| compound | symmetry | case | method | remark | result |
|---|---|---|---|---|---|
| YSc2PtGa3Ge2 | No. 38 | (010) slab, d_slab = 5.9 Å | DFT-r2SCAN | - | average nearest-neighbor distance ⟨d_NN⟩ 2.654 Å; height difference between the highest and lowest nuclei in the film 4.630 Å; shortest interatomic distance 2.592 Å |
| NiAgCu2Al6 | P3m1 | (11-20) surface, 6.2 Å film | DFT-r2SCAN | - | average nearest-neighbor distance ⟨d_NN⟩ 2.455 Å; height difference between the highest and lowest nuclei in the film 4.378 Å; shortest interatomic distance 2.357 Å |
| PtCu4Ga | P-3m1 | (11-20) surface, 4.1 Å film | DFT-r2SCAN | - | average nearest-neighbor distance ⟨d_NN⟩ 2.489 Å; height difference between the highest and lowest nuclei in the film 2.233 Å; shortest interatomic distance 2.457 Å |
| melilite-type Be2Nd2SiO7 | - | (100) slab, d_slab = 3.7 Å | DFT-PBEsol | - | average nearest-neighbor distance ⟨d_NN⟩ 1.667 Å; height difference between the highest and lowest nuclei in the film 2.377 Å; shortest interatomic distance 1.523 Å |
| HfZr5N5 | C2/m | (100) surface, 9.6 Å film | DFT-r2SCAN | - | average nearest-neighbor distance ⟨d_NN⟩ 2.192 Å; height difference between the highest and lowest nuclei in the film 8.158 Å; shortest interatomic distance 2.116 Å |
| barium manganese nitride (BaMnN3) | No. 63 | (100) slab, d_slab = 4.2 Å | DFT-PBEsol | - | average nearest-neighbor distance ⟨d_NN⟩ 1.704 Å; height difference between the highest and lowest nuclei in the film 3.061 Å; shortest interatomic distance 1.207 Å |
| Fe2MnGeN | No. 140 | (100) slab, d_slab = 7.7 Å | DFT-PBEsol | not the ground state; doubtful | average nearest-neighbor distance ⟨d_NN⟩ 1.934 Å; height difference between the highest and lowest nuclei in the film 6.906 Å; shortest interatomic distance 1.765 Å |
| Nb2Rh5Pt5 intermetallic | No. 12 | (100) slab, d_slab = 5.2 Å | DFT-r2SCAN | - | average nearest-neighbor distance ⟨d_NN⟩ 2.641 Å; height difference between the highest and lowest nuclei in the film 4.792 Å; shortest interatomic distance 2.593 Å |
| B2 DyCd | - | (110) slab, d_slab = 10.5 Å | DFT-PBEsol | - | average nearest-neighbor distance ⟨d_NN⟩ 3.163 Å; height difference between the highest and lowest nuclei in the film 7.938 Å; shortest interatomic distance 3.151 Å |
| ytterbium copper antimonide (YbCuSb) | No. 186 | (11-20) slab, d_slab = 4.5 Å | DFT-PBEsol | - | average nearest-neighbor distance ⟨d_NN⟩ 2.682 Å; height difference between the highest and lowest nuclei in the film 2.756 Å; shortest interatomic distance 2.602 Å |
| IrPtGe2 | P21/m | (010) surface, 3.7 Å film | DFT-r2SCAN | - | average nearest-neighbor distance ⟨d_NN⟩ 2.438 Å; height difference between the highest and lowest nuclei in the film 2.611 Å; shortest interatomic distance 2.425 Å |
| CaRuRhAs2 | I-4m2 | (100) surface, 6.1 Å film | DFT-r2SCAN | - | average nearest-neighbor distance ⟨d_NN⟩ 2.538 Å; height difference between the highest and lowest nuclei in the film 4.331 Å; shortest interatomic distance 2.364 Å |
| BaCa3Pd | P63/mmc | (10-10) surface, 21.1 Å film | DFT-r2SCAN | - | average nearest-neighbor distance ⟨d_NN⟩ 3.111 Å; height difference between the highest and lowest nuclei in the film 19.55 Å; shortest interatomic distance 2.832 Å |
| LaRhAl2 intermetallic | - | (001)-oriented slab, ~11 Å thick, indexed on the ordered crystal's axes, outermost Al replaced by In | DFT-PBEsol | - | average nearest-neighbor distance ⟨d_NN⟩ 2.638 Å; thickness excluding van der Waals radii 10.38 Å; nearest-neighbour distance from a substitution site to the rest of the slab 2.748 Å |
| Heusler TaNi2Ga | - | (110) slab, d_slab = 4.2 Å | DFT-r2SCAN | - | average nearest-neighbor distance ⟨d_NN⟩ 2.432 Å; height difference between the highest and lowest nuclei in the film 2.197 Å; shortest interatomic distance 2.415 Å |
| FeB-type LaSi | Pnma | (001) surface, 9.0 Å film | DFT-r2SCAN | - | average nearest-neighbor distance ⟨d_NN⟩ 2.777 Å; height difference between the highest and lowest nuclei in the film 7.489 Å; shortest interatomic distance 2.461 Å |
| TaCo3 intermetallic | No. 194 | (0001) slab, d_slab = 4.1 Å | DFT-PBEsol | - | average nearest-neighbor distance ⟨d_NN⟩ 2.428 Å; height difference between the highest and lowest nuclei in the film 1.987 Å; shortest interatomic distance 2.428 Å |
| ScBi2SbSe6 | No. 8 | nanosheet, N = 2 layers | HSE06+D3 | - | average nearest-neighbor distance ⟨d_NN⟩ 2.743 Å; thickness excluding van der Waals radii 16.59 Å; mean layer spacing 9.810 Å |
| ordered Ti2Ge0.5Si0.5 | No. 124 | (101) slab, d_slab = 3.9 Å | DFT-r2SCAN | - | average nearest-neighbor distance ⟨d_NN⟩ 2.595 Å; height difference between the highest and lowest nuclei in the film 2.532 Å; shortest interatomic distance 2.545 Å |
| Nb | - | (001) film, about 14 Å thick, with Ti for the outermost Nb | DFT-PBEsol | - | average nearest-neighbor distance ⟨d_NN⟩ 2.701 Å; thickness excluding van der Waals radii 11.57 Å; nearest-neighbour distance from a substitution site to the rest of the slab 2.655 Å |
| hafnium germanide (Hf3Ge2) | No. 127 | (101) slab, d_slab = 9.7 Å | DFT-r2SCAN | - | average nearest-neighbor distance ⟨d_NN⟩ 2.684 Å; height difference between the highest and lowest nuclei in the film 9.021 Å; shortest interatomic distance 2.580 Å |
| VSn3SSe7 | No. 8 | nanosheet, 1L nanosheet | rVV10 | - | average nearest-neighbor distance ⟨d_NN⟩ 2.621 Å; thickness excluding van der Waals radii 3.707 Å; cell length a 3.760 Å; b 13.36 Å |
| potassium tantalum oxide (KTaO3) | No. 148 | (10-11) slab, d_slab = 13.6 Å | DFT-HSE06 | - | average nearest-neighbor distance ⟨d_NN⟩ 2.056 Å; height difference between the highest and lowest nuclei in the film 13.42 Å; shortest interatomic distance 1.778 Å |
| lutetium thallium fluoride (Lu2TlF7) | No. 65 | (100) slab, d_slab = 6.9 Å | DFT-HSE06 | - | average nearest-neighbor distance ⟨d_NN⟩ 2.214 Å; height difference between the highest and lowest nuclei in the film 6.304 Å; shortest interatomic distance 2.075 Å |
| B27 FeB | - | (001) slab, d_slab = 5.9 Å | DFT-PBEsol | - | average nearest-neighbor distance ⟨d_NN⟩ 1.894 Å; height difference between the highest and lowest nuclei in the film 4.898 Å; shortest interatomic distance 1.678 Å |
| AuAsTe | No. 14 | (001) slab, d_slab = 12.9 Å | DFT-PBEsol | - | average nearest-neighbor distance ⟨d_NN⟩ 2.532 Å; height difference between the highest and lowest nuclei in the film 10.90 Å; shortest interatomic distance 2.448 Å |
| Nb2Sn3S6Se4 | No. 8 | nanosheet, N = 2 layers | r²SCAN+D3(BJ) | - | average nearest-neighbor distance ⟨d_NN⟩ 2.510 Å; thickness excluding van der Waals radii 9.159 Å; mean layer spacing 5.957 Å |
| Na2AgPO4 | No. 121 | (100) slab, d_slab = 9.6 Å | DFT-r2SCAN | - | average nearest-neighbor distance ⟨d_NN⟩ 1.786 Å; height difference between the highest and lowest nuclei in the film 8.639 Å; shortest interatomic distance 1.522 Å |
| rubidium lithium tin fluoride (RbLiSnF6) | No. 149 | (11-20) slab, d_slab = 10.8 Å | DFT-r2SCAN | - | average nearest-neighbor distance ⟨d_NN⟩ 1.993 Å; height difference between the highest and lowest nuclei in the film 10.40 Å; shortest interatomic distance 1.676 Å |
| magnesium tin oxide (MgSn3O4) | No. 12 | nanosheet, 1L nanosheet | HSE06+D3 | - | average nearest-neighbor distance ⟨d_NN⟩ 2.086 Å; thickness excluding van der Waals radii 2.424 Å; cell length a 10.77 Å; b 10.77 Å |
| ZrPd2Al5 intermetallic | No. 139 | (100) slab, d_slab = 6.1 Å | DFT-r2SCAN | - | average nearest-neighbor distance ⟨d_NN⟩ 2.580 Å; height difference between the highest and lowest nuclei in the film 4.186 Å; shortest interatomic distance 2.471 Å |
| Cu3Sn intermetallic | - | (0001)-oriented slab, t ≈ 8 Å, outermost Sn atoms replaced with Sb | DFT-PBEsol | - | average nearest-neighbor distance ⟨d_NN⟩ 2.589 Å; thickness excluding van der Waals radii 6.758 Å; nearest-neighbour distance from a substitution site to the rest of the slab 2.762 Å |